H3PO4-assisted Si-N hydrolysis step in aqueous etching of SiCN (modeled by the SiF3-N(CH3)2 cluster), 3 extra explicit H2O, [etchant] = 1 M, associative pathway by PBE0-D3(BJ)/SMD//B3LYP-D4 (remark: this method missed its lab check) → relative Gibbs energy of intermediate 3 (adduct, 25 °C, separated reactants = 0) -51.8 kJ/mol, ΔG(separated reactants → product complex) at 25 °C -93.7 kJ/mol
the aqueous cleavage of the Si-N bond of Si(OSiH3)2(NH2)-NHSiH3 (a cluster model of silicon oxynitride) by HF2⁻ with NH4⁺, 3 further explicit waters, etchant at 1 mol/L, its parts already together, associative path by LC-ωPBE-D3(BJ)/SMD//B3LYP-D4 (remark: this method missed its lab check) → relative Gibbs energy of intermediate 3 (adduct, 25 °C, separated reactants = 0) -27.6 kJ/mol, relative Gibbs energy of TS4 (Si-N bond breaking, 25 °C, separated reactants set to zero) 2.0 kJ/mol, ΔG(separated reactants → product complex) at 25 °C -43.0 kJ/mol